First-principles data

Task: estimate the HSE06 result for substitutional As on the Si site complexed with a C self-interstitial in 4H-SiC (4H polytype, charge 0, spin 1/2, on the hexagonal site of Si, about Cs symmetry, nucleus: Si with 5 C at 1.85 to 2.16 Å, 2.16 Å from the atom with the most spin, mean of 2 alike) (remark: the isotropic part lacks core polarization).
Answer: ²⁹Si A-tensor principal component of least magnitude -32.7 MHz, median-magnitude eigenvalue of A(²⁹Si) -35.4 MHz and ²⁹Si principal hyperfine coupling constant of largest magnitude -42.7 MHz

Q: What does HSE06 give for substitutional Ta in diamond cubic Si (charge 0, spin 1/2, about D2d symmetry, nucleus: Si with 3 Si at 2.35 Å and 1 Ta at 2.51 Å, 2.51 Å from the atom with the most spin, mean of 4 alike) (remark: the isotropic part lacks core polarization)?
A: The ²⁹Si A-tensor principal component of least magnitude is 27.9 MHz, the median-magnitude eigenvalue of A(²⁹Si) is 29.0 MHz and the ²⁹Si principal hyperfine coupling constant of largest magnitude is 31.4 MHz.

Task: estimate the HSE06 result for substitutional Al on the Si site complexed with an interstitial O atom in β-Si3N4 (space group P63/m, No. 176) (charge +1, spin 1, about C1 symmetry, nucleus: Si with 4 N at 1.71 to 1.77 Å, 1.77 Å from the atom with the most spin) (remark: the isotropic part lacks core polarization).
Answer: ²⁹Si A-tensor principal component of least magnitude 11.5 MHz, median-magnitude eigenvalue of A(²⁹Si) 11.5 MHz and ²⁹Si principal hyperfine coupling constant of largest magnitude 11.6 MHz

Task: estimate the HSE06 result for an interstitial Fe atom in alpha-quartz SiO2 (charge +2, spin 2, about C1 symmetry, nucleus: Si with 4 O at 1.58 to 1.67 Å, 2.85 Å from the atom with the most spin, mean of 2 alike) (remark: the isotropic part lacks core polarization).
Answer: ²⁹Si A-tensor principal component of least magnitude -0.01 MHz, median-magnitude eigenvalue of A(²⁹Si) 0.20 MHz and ²⁹Si principal hyperfine coupling constant of largest magnitude -1.89 MHz